crystal, symmetry, case, experiment, theory, remark, result
Er₂Si₂O₇ (erbium pyrosilicate), "P2₁/c, monoclinic", -, density 5.98 g/cm³ (X-ray density), r²SCAN, -, density 6.03 g/cm³; energy above competing phases -23 meV/atom
perovskite calcium tin oxide, -, -, -, AMSET (on r2SCAN's bands), -, mobility of electrons in the photodiode 70.0 cm²/(V s); mobility of holes in the photodiode 3.3 cm²/(V s)
ScAlGe, "Cmcm, orthorhombic", -, -, r²SCAN, -, volume 18 Å³/atom
Dy9Al5S21, R3, "wavelength: 270, thickness: 2000, diameter: 80, bias: 5, gap: HSE06, bands: semilocal", -, "a photodiode's simulation (drift-diffusion, with HSE06's gap and AMSET on r2SCAN's bands)", -, photodiode bandwidth 1.14 GHz; quantum efficiency at 270 nm 100 %; bandwidth-efficiency product 1.14 GHz; saturation current density 121.4 A/cm²
BiNbO4, P-1, -, -, HSE06, -, energy of formation -2.1 eV/atom
chalcopyrite BeSiAs₂, "I-42d, tetragonal", -, -, TASK, -, calculated band gap 1.8 eV
ZrSnSe₄, "Imm2, orthorhombic", -, -, AMSET (on r2SCAN's bands), -, mobility of electrons in the photodiode 33.1 cm²/(V s); mobility of holes in the photodiode 30.1 cm²/(V s)
CaSc₂O₄ (calcium scandium oxide), "Cmcm, orthorhombic", -, -, r²SCAN, -, lattice thermal conductivity in its best direction at 300 K by the Boltzmann equation in r2SCAN 13.78 W/(m K)
Ba5Ce4ZrO15, C2/m, -, -, strained cells' stresses (r2SCAN), -, "longitudinal modulus, as AMSET was given it 192 GPa"
Ac₃AlS₆, "Cmc2₁, orthorhombic", -, -, r2SCAN+rVV10, -, energy of formation -2.3 eV/atom
MnTi2S6, P-3m1, -, -, r²SCAN, -, energy of formation -1.3 eV/atom
CeFe2Al8, Pbam, -, -, r²SCAN, -, net moment 0.0 μB/atom
Sn₂Sb₂Te₅, "P-3m1, trigonal", -, -, phonons at Γ and the response to a field (r2SCAN+rVV10), -, "static permittivity, as AMSET was given it 432.6; polar phonon's effective energy 16 meV"
Y₂PtSe, "P6₃/mmc, hexagonal", temperature: 300, -, Boltzmann equation in r2SCAN, -, "mean width of the phonons, as a share of their frequency, in r2SCAN at 300 K 1.1 %; share of the lattice thermal conductivity that is tunnelling between modes at 300 K by the Boltzmann equation in r2SCAN 2.36 %"
ScTi₉N₁₀, "P-1, triclinic", -, -, r²SCAN, -, calculated band gap 0.0 eV
CoTi₂O₅ (cobalt dititanate), "Cmcm, orthorhombic", -, -, "Meep, on r2SCAN+U with the gap of HSE06", -, wire-grid extinction ratio at 248 nm 21.3 dB; wire-grid transmittance at 248 nm 51 %
Li₂SrSiTe₄, "I-42m, tetragonal", -, -, HSE06, -, calculated least direct gap 1.26 eV
kesterite CZGS, -, "gap: G0W0, wavelength: 248, thickness: 500", "Cu2ZnGeS4 (phase not stated): electronic permittivity 6.3 (Sellmeier extrapolation to infinite wavelength, spectroscopic ellipsometry)", r2SCAN+rVV10 with independent particles and G0W0's gap, -, spread of the onset of absorption between polarisations 0.09 eV; absorption coefficient at 248 nm 58.85 per μm; limiting solar efficiency of a film 500 nm thick 29.0 %; electronic permittivity by independent particles 7.85
SrTeO₄ (strontium tellurate), "Pbcn, orthorhombic", -, -, r2SCAN+rVV10, -, net moment 0.0 μB/atom
W₅N₆, "P6₃/mcm, hexagonal", "temperature: 300, grain: 20", -, Boltzmann equation in r2SCAN, "without scattering by electrons; metallic, and in good metals electrons carry most of the heat; the lattice part leaves out scattering by electrons, so may be too high", mean lattice thermal conductivity at 300 K by the Boltzmann equation in r2SCAN 14.41 W/(m K); lattice thermal conductivity in its worst direction at 300 K by the Boltzmann equation in r2SCAN 8.19 W/(m K); ratio of the best direction's lattice thermal conductivity to the worst's at 300 K by the Boltzmann equation in r2SCAN 2.14; mean lattice thermal conductivity in r2SCAN at 300 K in grains of 20 nm 6.12 W/(m K)
CaGa, "Cmcm, orthorhombic", -, -, r2SCAN+rVV10, -, shear modulus 29 GPa; Young's modulus 70 GPa
Li2YTa2O7, I4/mmm, -, -, r²SCAN, -, energy of formation -3.0 eV/atom
CaYO(BO₃), "Pnma, orthorhombic", -, -, "strained cells' levels (r2SCAN, without spin-orbit coupling)", -, electrons' deformation potential 2.7 eV
NiVO₄, "C2/c, monoclinic", temperature: 300, -, r²SCAN, -, share of the heat-carrying phonons' scattering that is by four-phonon collisions at 300 K by the Boltzmann equation in r2SCAN 3.3 %; free path beyond which half of the heat is carried at 300 K by the Boltzmann equation in r2SCAN 37.0 nm
Hf4RhHg, P4/mmm, -, -, PBEsol, -, energy of formation -0.4 eV/atom
ordered HgGeAs₀.₅P₁.₅, "C2, monoclinic", -, -, r2SCANh, -, calculated least direct gap 0.59 eV; calculated band gap with spin-orbit coupling 0.57 eV; density 6.48 g/cm³; energy above competing phases 16 meV/atom
Ba2HfSnO6, Fm-3m, (110) surface, -, r²SCAN, -, surface energy 1.5 J/m2
K₂Ga(CO₃)(PO₄), "P2₁/m, monoclinic", -, -, r²SCAN, -, volume 14 Å³/atom
LiSn₄Se₅, "I4/m, tetragonal", -, -, "r2SCAN+rVV10, from the optical spectrum", -, plasma energy of the free electrons 3.40 eV
Cs₄IrO₄, "C2/m, monoclinic", -, -, r²SCAN, -, free path beyond which half of the heat is carried at 300 K by the Boltzmann equation in r2SCAN 8.5 nm; share of the heat-carrying phonons' scattering that is by four-phonon collisions at 300 K by the Boltzmann equation in r2SCAN 14.1 %
SmPdGa(210) surface, "Pnma, orthorhombic", -, -, r²SCAN, -, surface energy 1.2 J/m2
Sr₂PdPt₂, "Immm, orthorhombic", -, -, "the Boltzmann equation for a metal (r2SCAN, scaled by Ziman's formula, with PBEsol's spin-orbit correction)", -, "phonon-limited resistivity at 77 K by Ziman's formula in r2SCAN, with any correction for spin-orbit coupling 5.15 μΩ cm"